formula; symmetry; case; functional; remark; ionization potential [eV]
alpha-MnMoO4-type CrVO4; C2/m; (001) surface, ending in 2 O over Cr (out of CrO) and 2 O, from the bulk band edges; hybrid DFT (HSE06); -; 8.26
triclinic B4 O11 Sc2 Sr2; P-1; (102) face, O termination above O and 2 O, from the bulk band edges; DFT (r2SCAN); -; 6.13
monoclinic palladium(II) disulfate; P2_1/c; (12-1) face, half a plane of O termination above 2 O, half a plane of O and SO2, from the bulk band edges; DFT (r2SCAN); -; 7.98
tetragonal ordered Ga0.5Al0.5N; I-42d; (101) face, half a plane of N termination above Ga, from the bulk band edges; DFT (r2SCAN); -; 6.96
monoclinic Al2 O9 V4; C2/c; (100) face, O termination above V2O2, from the bulk band edges; hybrid DFT (HSE06); -; 6.61
monoclinic Ag1 F6 Sb1 Se2; C2/c; (100) face, AgF2 termination above F, from the bulk band edges; DFT (r2SCAN); -; 7.94
grossite monocalcium dialuminate; -; (100) face, O termination above Al, from the bulk band edges; hybrid DFT (HSE06); -; 7.63
monoclinic Ba2 Sb4 Sr3; P2_1/c; (100) face, Sb termination above Ba, from the bulk band edges; hybrid DFT (HSE06); -; 4.62
monoclinic Cl1 Dy1 Mo1 O4; C2/m; (110) face, Cl termination above O, from the bulk band edges; hybrid DFT (HSE06); 4f levels left out; 9.25
tetragonal Ca1 Sn4 Te5; I4/mmm; (112) face, half a plane of CaTe termination above SnTe, from the bulk band edges; r²SCAN+rVV10; -; 3.91
Fe(SO4)F; C2/c; (11-1) surface, ending in O over S, O and 2 O, from the bulk band edges; hybrid DFT (HSE06); -; 11.22
triclinic C22H24CuN4O4; P-1; (11-1) face, O (out of CONH) termination above half a plane of C2O2H4, 2 C, CH3, CNH (out of CONH) and CH, from the bulk band edges; r²SCAN+rVV10; -; 6.40